Formula  Space group  Method  Bulk modulus B [GPa]
Cd2Al2Te5  C2  r2SCAN+rVV10  32
Ti2TaC2N  P63/mmc  r²SCAN  295
Ca12Ga8Al3Si12AsN36  P1  r²SCAN  172
Ca2La4CoGe5  No. 11  r²SCAN  55
LiSr5Ag5Mn(AsO4)6  No. 1  r²SCAN  68
ZnMnO2  No. 33  r²SCAN  135
Co24Zn7GaN6  No. 166  r²SCAN  207
Mg2FeIr2  No. 129  r²SCAN  115
Nb6Pd16Al7  No. 225  LDA  201
LaAuSb  No. 194  r²SCAN  71
Zr2TiN3  No. 139  r²SCAN  262
PbSn3O8  No. 15  r2SCAN+rVV10  183
Zr4As2O13  C2  r²SCAN  68
KBiTeS  No. 14  r2SCAN+rVV10  28
Nb3GaSi5  No. 5  r²SCAN  176
RbLaThTiO6  No. 129  r²SCAN  105